Task: estimate the the RPA on a reaction (on r2SCAN's orbitals) result for CrF₄Sr (space group I4/mcm).
Answer: mean voltage with Li down to 1.5 V by the RPA 2.32 V